1. Co3Ru in P-6m2: PBEsol magnetic moment 0.0 μB/atom
2. LaSbRu2O6 in R32: PBE magnetic moment 0.2 μB/atom
3. NbVO4 in Cm: PBEsol magnetic moment 0.3 μB/atom
4. holmium phosphide in Fm-3m: r2SCAN (remark: not the ground state) magnetic moment 2.0 μB/atom
5. SnReSrBaO6 in P3m1: PBE magnetic moment 0.1 μB/atom
6. FeVO2F4 in P31: r2SCAN magnetic moment 0.2 μB/atom
7. V2Na3SbO6 in C2/m: r2SCAN magnetic moment 0.0 μB/atom
8. SmNiFeSn2 in I-4m2, at 4 GPa: PBEsol magnetic moment 1.6 μB/atom